Simulation summary

phonons at Γ and the response to a field (r2SCAN+rVV10) predicts that LuSc5Au6Sb8 (lutetium scandium gold antimonide) (No. 82) (temperature: 600, bands: hse06, carriers: holes, doping: 19) has a static dielectric constant used in AMSET of 37.8 and an effective polar-optical-phonon (POP) energy of 17 meV.
phonons at Γ and the response to a field (r2SCAN+rVV10) gives SiS (No. 36) a static dielectric constant used in AMSET of 9.5 and an effective polar-optical-phonon (POP) energy of 21 meV.
phonons at Γ and the response to a field (r2SCAN+rVV10) predicts that SrCuScTe3 (strontium copper scandium telluride) (No. 63) (temperature: 600, bands: hse06, carriers: electrons, doping: 19) has a static dielectric constant used in AMSET of 20.0 and an effective polar-optical-phonon (POP) energy of 22 meV.
phonons at Γ and the response to a field (r2SCAN+rVV10) predicts that NaAlTe3 (sodium aluminum telluride) (No. 62) (temperature: 600, bands: hse06, carriers: electrons, doping: 19) has a static dielectric constant used in AMSET of 8.3 and an effective polar-optical-phonon (POP) energy of 25 meV.
phonons at Γ and the response to a field (r2SCAN+rVV10) predicts that HgZnSnTe4 (I-4) (temperature: 600, bands: hse06, carriers: electrons, doping: 19) has a static dielectric constant used in AMSET of 14.2 and an effective polar-optical-phonon (POP) energy of 13 meV.
phonons at Γ and the response to a field (r2SCAN+rVV10) predicts that Pb4Te2SeS (R-3m) (temperature: 300, bands: hse06, carriers: electrons, doping: 19) has a static dielectric constant used in AMSET of 314.5 and an effective polar-optical-phonon (POP) energy of 18 meV.
phonons at Γ and the response to a field (r2SCAN) predicts that Ru2InGa4Al intermetallic (No. 58) (temperature: 600, bands: hse06, carriers: holes, doping: 19) has a static dielectric constant used in AMSET of 84.0 and an effective polar-optical-phonon (POP) energy of 19 meV.
phonons at Γ and the response to a field (r2SCAN+rVV10) predicts that ScInSe2 (R-3m) (temperature: 600, bands: hse06, carriers: electrons, doping: 19) has a static dielectric constant used in AMSET of 40.7 and an effective polar-optical-phonon (POP) energy of 19 meV.